Computed values

With transition-state theory on optB88-vdW//r²SCAN+rVV10 (no better than guessing on published processes), we obtain for the initial uptake of methylsilane with no inhibitor on bare Si(100), with buckled dimers (p(2×2)) versus methylated amorphous SiO2 (a model of SiOCH), with 2.8 Si-CH3 and 1.4 OH per nm² (precursor at 10 Pa) (remark: r2SCAN+rVV10 missed its lab check on sticking probabilities; first steps on ideal surfaces, not a film's selectivity; one patch of a glass that a learned potential made; the slab may have a lower form; this approach missed its lab check on selectivity; uptake on bare Si may be too low) a log10 S at 400 °C (S being the uptake rate on bare Si divided by that on SiOCH) of 9.7 and a log10 S at 500 °C (S being the uptake rate on bare Si divided by that on SiOCH) of 8.3.